First-principles data

PdCo4Hf5 in P4/mmm, tetragonal by LDA (remark: doubtful: it includes the strain energy of another functional's geometry) → formation enthalpy -0.43 eV/atom
rock-salt titanium(IV) carbide in Fm-3m, cubic, Nb_Ti center, 1-in-27 replacement by GGA-PBEsol → D(E) averaged from about 0.4 eV below to about 0.4 eV above EF 0.167 states/eV per atom
Sn3NbS8 in P3m1, trigonal by r2SCAN+SOC → D(E) averaged from about 0.4 eV below to about 0.4 eV above EF 0.185 states/eV per atom
CdCa2I6 in C2/m, monoclinic, two-dimensional (2D) nanosheet, 1 ML by r2SCAN+D3(BJ) → formation enthalpy -1.66 eV/atom
Co7LiMn4Si4 in Fd-3m, cubic, far configuration by GGA-PBEsol → D(E) averaged from about 0.4 eV below to about 0.4 eV above EF 0.390 states/eV per atom, spin polarization near the Fermi level 61.43 %, total spin magnetic moment of the cell 36 μB, max. atomic spin moment ms 3.007 μB
Hf2Al in I4/mcm, (100) surface, 6.8 Å film by r²SCAN → D(E) averaged from about 0.2 eV below to about 0.2 eV above EF 0.732 states/eV per atom
cobaltous chromate (CoCrO4) in Cmcm, orthorhombic, (110) slab, film 4.5 angstroms in thickness by HSE → surface energy 0.42 J m-2
WSeTe in Pmmn, Bi substituting for Se, 1 in 8 by HSE (remark: doubtful: it includes the strain energy of another functional's geometry) → ΔE_sub 2.48 eV